First-principles data

the intermediate in the aqueous oxidation of the Si-Sn bond of SiH3-SnH3 (a cluster model of SiGeSn) by H2O2 (3 further explicit waters, etchant at 1 mol/L, multistep oxidation; at this point: with the bond broken and a new group on the center) was studied in ωB97M-V/SMD//B3LYP-D4, where its IAO charge on the central Si atom equals 1.04 e, its partial charge on the leaving tin from intrinsic atomic orbital analysis equals -0.01 e and its WBI(Si–O, new bond) equals 0.73.
Within ωB97M-V/SMD//B3LYP-D4, the third TS of the aqueous SiH2(OH)-GeH3 + HF reaction (Si-Ge bond-breaking pathway, cluster model of SiGe) (3 further explicit waters, etchant at 1 mol/L, associative path; at this point: 2 H transfers) is found to have an IAO charge on the central Si atom of 1.42 e and a partial charge on the leaving germanium from intrinsic atomic orbital analysis of -0.14 e.
the sixth transition state in the aqueous cleavage of the Si-N bond of SiF3-NHSiH3 (a cluster model of silicon nitride) by NH2OH (by its O) (3 further explicit waters, etchant at 1 mol/L, associative path; at this point: Si-N breaks) was studied in ωB97M-V/SMD//B3LYP-D4, where its IAO charge on the central Si atom equals 2.00 e and its partial charge on the leaving nitrogen from intrinsic atomic orbital analysis equals -1.03 e.
Within ωB97M-V/SMD//B3LYP-D4, the fourth transition state in the aqueous cleavage of the Si-N bond of SiF3-N(SiH3)2 (a cluster model of silicon nitride) by HF2⁻ (3 further explicit waters, etchant at 1 mol/L, associative path; at this point: Si-N breaks) is found to have an IAO charge on the central Si atom of 2.09 e and a partial charge on the leaving nitrogen from intrinsic atomic orbital analysis of -1.17 e.